DFT results

When MgBi2TiO6 (R-3) is calculated with B3LYP, the theoretical Eg^dir is 4.134 eV. We ran PBE+D3(BJ) on VSSe (P-6m2) (spins ferromagnetic) and found that its formation enthalpy is -0.8 eV atom⁻¹.